First-principles data

When cubic AlSb (carriers: holes) is calculated with a model fitted to full electron-phonon transport (PBEsol, on bands fitted to HSE06's, with spin-orbit coupling), the optimal orientation-averaged p-type S²σ from a model fitted to full e-ph matrix elements is 24 μW/(cm K²). When alpha-GaGeTe is calculated with DFT-HSE06, the calculated smallest direct gap is 0.90 eV. When perovskite LaLuO3 is calculated with DFT-r2SCAN, the ε∞ is 4.37, the min. optical phonon freq. (Γ point) is 76 cm^-1, the highest zone-centre vibrational frequency including the LO shift is 633 cm^-1 and the mean infrared-active phonon frequency is 123 cm^-1. We ran a calculation of effective masses (r²SCAN on HSE06's structure, without spin-orbit coupling) on Ba2PbWO6 [R-3] and found that its average effective mass of holes with the r²SCAN functional is 0.50 m0, its electron density-of-states effective mass is 1.54 m0, its minimum directional electron effective mass is 0.70 m0, its heaviest principal electron mass is 0.70 m0, its energy separation to the next conduction band at the CBM is 0.42 eV and its hole DOS mass is 1.01 m0. We ran DFT-r2SCAN on LiHfPd2 [Fm-3m] and found that its width of the spectral range with hyperbolic behavior is 0.00 eV, its CIELAB chroma is 8, its perceptual lightness L* is 65, its a* is 7, its b* color value (+ yellow, − blue) is -4 and its smallest principal plasma frequency ħω_p is 6.67 eV. When RbGaSiF6 [#216] is calculated with r²SCAN+rVV10, the E_f is -3.0 eV per atom. We ran DFT-r2SCAN on L12 LuPt3 and found that its total magnetic moment per atom is 0.0 μ_B/atom. When Li2NiMnO4 [I-4m2] is calculated with r²SCAN+U, the mean atomic volume is 8 Å³/atom.